triclinic Fe8Pt6CoPd (space group P-1) (at 5 GPa) was studied in EAM (force field), where its average volume per atom equals 12 Å³ per atom.